crystal	symmetry	system	method	N↑ − N↓ in the atom's Voronoi cell [electrons]	N_s↑ − N_s↓ in the atom's PAW sphere [electrons]	net p-electron spin within the atom's projector augmented-wave sphere [electrons]	atomic d spin population ρ_d (PAW sphere) [electrons]	f component of the site's PAW-sphere spin magnetisation [electrons]
monoclinic HfO2	P21/c	Ba on Hf's site next to W on Hf's site, charge -2, spin 1, about C1 symmetry, nucleus: W with 7 O at 1.94 to 2.27 Å, part of the defect and with the most spin	hybrid DFT (HSE06)	1.473	0.071	0.005	1.401	0.001